Bi3YO6 [P2/c, No. 13] was studied in r²SCAN+U, where its modulus of rigidity equals 29 GPa and its tensile modulus equals 75 GPa.

TlRu2O6 [Fd-3m] was studied in DFT (r2SCAN), where its magnetic moment equals 0.0 μ_B/atom.

Al3MnNbSc [P6_3mc, No. 186] was studied in DFT (r2SCAN), where its magnetic moment equals 0.0 μ_B/atom.

TaZr3Ca23KO32 [Cm, No. 8] was studied in r²SCAN0, where its formation energy per atom equals -3.3 eV/atom.

The (112) surface of ErZrNi [Pnma] (no spin) was studied in r²SCAN+rVV10, where its electron work function equals 3.7 eV.

Within r²SCAN+rVV10, Nb2InC MAX phase [P63/mmc] is found to have a volume of 16 Å3/atom.

Within r²SCAN+rVV10, ordered Cd0.8Zn0.2Te [I-4, No. 82] is found to have a magnetic moment of 0.0 μ_B/atom.

Within r²SCAN+rVV10, HfPdBa2O6 [Fm-3m, No. 225] is found to have a modulus of rigidity of 107 GPa and a tensile modulus of 266 GPa.